Computed values

Within r2SCAN, a periodically ordered alloy containing 1 Si_Ga per 8 Ga lattice sites in gallium monoarsenide [F-43m, no. 216] (electrically neutral F-43m cell of Ga7SiAs8, shear loading along [11-2] on (111), fully relaxed apart from the imposed shear) is found to have a true shear stress at a shear strain of 21% of 3.86 GPa, a true shear stress at a shear strain of 24.5% of 4.42 GPa, a true shear stress at a shear strain of 28% of 4.86 GPa, a true shear stress at a shear strain of 31.5% of 5.17 GPa, a true shear stress at a shear strain of 35% of 5.42 GPa and a true shear stress at a shear strain of 38.5% of 5.60 GPa. Within r2SCAN, calcia [Fm-3m, no. 225] (under (111)[11-2] shear, all other stress components relaxed) (remark: past the first instability in r2SCAN) is found to have a true shear stress at a shear strain of 42% of 22.3 GPa, a true shear stress at a shear strain of 45.5% of 22.1 GPa, a true shear stress at a shear strain of 49% of 21.8 GPa and a true shear stress at a shear strain of 52.5% of 21.3 GPa. NbN [Fm-3m] (in shear on (111) along [-1-12], other stresses relaxed) was studied in r2SCAN (remark: in r2SCAN the structure is unstable, or nearly so, even before it's strained), where its true shear stress at a shear strain of 35% equals 23.3 GPa. trigermanium tetranitride [P63/m, no. 176] (structure type β-Si3N4, shear loading on (0001) parallel to [-12-10], other σ_ij = 0) was studied in r2SCAN, where its true shear stress at a shear strain of 21% equals 13.8 GPa, its true shear stress at a shear strain of 24.5% equals 15.8 GPa and its true shear stress at a shear strain of 24.9% equals 15.8 GPa. Within RPBE, titanium(IV) oxide [P42/mnm, no. 136] (rutile-type, (010)[001] shear, all other stress components relaxed) (remark: past the first instability in r2SCAN) is found to have a true shear stress at a shear strain of 24.5% of 22.3 GPa, a true shear stress at a shear strain of 28% of 23.7 GPa, a true shear stress at a shear strain of 31.5% of 24.0 GPa, a true shear stress at a shear strain of 33.2% of 23.6 GPa and a true shear stress at a shear strain of 35% of 22.7 GPa. Within r2SCAN, cadmium(II) telluride [F-43m, no. 216] (under (110)[001] shear, all other stress components relaxed) is found to have a true shear stress at a shear strain of 21% of 4.29 GPa, a true shear stress at a shear strain of 24.5% of 4.98 GPa and a true shear stress at a shear strain of 25.4% of 5.00 GPa. Within RPBE, MoSi2 [P6222] (C40 structure, in shear on (0001) along [01-10], other stresses relaxed) (remark: treated as a metal, though r2SCAN gives it a small gap) is found to have a true shear stress at a shear strain of 21% of 23.5 GPa and a true shear stress at a shear strain of 24.5% of 22.8 GPa. niobium trialuminide [I4/mmm, no. 139] (D0₂₂-type, [1-10] shear on (110), only the resolved shear stress nonzero) was studied in r2SCAN, where its true shear stress at a shear strain of 1.4% equals 1.16 GPa, its true shear stress at a shear strain of 3.5% equals 2.90 GPa, its true shear stress at a shear strain of 7% equals 5.74 GPa, its true shear stress at a shear strain of 10.5% equals 8.38 GPa, its true shear stress at a shear strain of 14% equals 10.6 GPa and its true shear stress at a shear strain of 17.5% equals 12.3 GPa.